Simulation summary

Calculations on an extra Al atom in amorphous Ta39Al14N47 (relaxed from the largest voids, mean over sites) with PBEsol on r²SCAN geometries (remark: the same calculation in r2SCAN missed its lab check; a learned potential made the glass; single hops understate the barrier to diffusion) yield a barrier of the easiest single hop of 1.23 eV and a solution energy at the easiest hop's saddle (against bulk Al) of 1.85 eV.
Calculations on an Ir atom dissolved interstitially in amorphous Cu₅₀Ta₅₀ (relaxed from the largest voids, site-averaged) with RPBE on r²SCAN geometries (remark: the same calculation in r2SCAN missed its lab check; a learned potential made the glass; other atoms move most in some hops; single hops understate the barrier to diffusion) yield a barrier of the easiest single hop of 1.39 eV.
Calculations on an Si atom dissolved interstitially in amorphous Ta₅₀N₃₂O₁₈ (relaxed from the largest voids, site-averaged) with PBEsol on r²SCAN geometries (remark: the same calculation in r2SCAN missed its lab check; a learned potential made the glass; the glass settled further at some sites; single hops understate the barrier to diffusion) yield a barrier of the easiest single hop of 1.20 eV and a solution energy at the easiest hop's saddle (against bulk Si) of 1.43 eV.
With PBEsol on r²SCAN geometries, we obtain for an Y atom dissolved interstitially in amorphous TiN (relaxed from the largest voids, site-averaged) (remark: the same calculation in r2SCAN missed its lab check; a learned potential made the glass; the glass settled further at some sites; single hops understate the barrier to diffusion) a barrier of the easiest single hop of 1.75 eV and a solution energy at the easiest hop's saddle (against bulk Y) of 0.23 eV.
Calculations on an Ti atom dissolved interstitially in amorphous Ti₄₂C₁₇N₄₁ (relaxed from the largest voids, site-averaged) with RPBE on r²SCAN geometries (remark: the same calculation in r2SCAN missed its lab check; a learned potential made the glass; single hops understate the barrier to diffusion) yield a barrier of the easiest single hop of 1.34 eV and a solution energy at the easiest hop's saddle (against bulk Ti) of -0.35 eV.
Calculations on an Ta atom dissolved interstitially in amorphous Ti₄₂C₁₇N₄₁ (relaxed from the largest voids, site-averaged) with r2SCAN (remark: this method missed its lab check; a learned potential made the glass; some hops don't start from their lowest state; single hops understate the barrier to diffusion) yield a barrier of the easiest single hop of 1.23 eV and a solution energy at the easiest hop's saddle (against bulk Ta) of 0.98 eV.
With PBEsol on r²SCAN geometries, we obtain for an Mg atom dissolved interstitially in amorphous TiSi (relaxed from the largest voids, site-averaged) (remark: the same calculation in r2SCAN missed its lab check; a learned potential made the glass; single hops understate the barrier to diffusion) a barrier of the easiest single hop of 1.22 eV and a solution energy at the easiest hop's saddle (against bulk Mg) of 2.37 eV.
With PBEsol on r²SCAN geometries, we obtain for an Y atom dissolved interstitially in amorphous Ta₃₆Si₁₄N₅₀ (relaxed from the largest voids, site-averaged) (remark: the same calculation in r2SCAN missed its lab check; a learned potential made the glass; the glass settled further at some sites; other atoms move most in some hops; single hops understate the barrier to diffusion) a barrier of the easiest single hop of 2.58 eV and a solution energy at the easiest hop's saddle (against bulk Y) of 0.10 eV.